{"compound": "Fe7Ga", "space_group": "I4/mmm", "method": "r2SCAN, quasi-harmonic to first order", "r²SCAN orientation-averaged coefficient of linear thermal expansion at 300 K [10⁻⁶/K]": 12.8, "r2SCAN average linear TEC in the range 300–1000 K [10⁻⁶/K]": 13.9, "average Grüneisen parameter at 300 K (r2SCAN)": 1.92, "isochoric temperature derivative of pressure at 300 K from r2SCAN [MPa/K]": 6.17}